Simulation summary

Q: What does r2SCAN on HSE06 geometries give for silicon on the hafnium site neighboring fluorine on the oxygen site in m-hafnium(IV) oxide (charge 0, spin 1/2, on the O site with 3 Hf at a mean 2.08 Å, about C1 symmetry, nucleus: O with 3 Hf at 2.08 to 2.18 Å, 2.44 Å from the atom with the most spin)?
A: The nuclear quadrupole coupling constant of ¹⁷O is 0.52 MHz and the spin density integrated over the atom's Voronoi cell is 0.059 electrons.

Q: What does r2SCAN on HSE06 geometries give for an aluminum vacancy neighboring nitrogen on the oxygen site in theta-aluminum(III) oxide (charge +3, spin 1/2, on the Al site with 4 O at a mean 1.77 Å and the O site with 3 Al at a mean 1.83 Å, about Cs symmetry, nucleus: O with 3 Al at 1.78 to 1.86 Å, 3.75 Å from the atom with the most spin)?
A: The nuclear quadrupole coupling constant of ¹⁷O is 3.48 MHz and the spin density integrated over the atom's Voronoi cell is 0.011 electrons.